Computed values

Crystal  System  Functional  Remark  Quadrupole coupling C_Q of ¹⁷O [MHz]
a-InGaZnO<sub>4</sub> model prepared by cooling at 270 K/ps  O atom (bonded to 1 In, 1 Ga and 1 Zn; to 2 In, 1 Ga and 1 Zn without the defect; 1.85 Å from the defect) at interstitial H (charge -1; as a hydroxyl; nearest metals Zn at 2.3 Å, In at 2.5 Å, In at 2.6 Å, In at 2.7 Å and In at 2.9 Å)  HSE06 on r²SCAN geometries  such values missed their lab check; a learned potential made the glass; metals trap two of the electrons, and in HSE06 such forms are almost never as stable as charge +1  4.54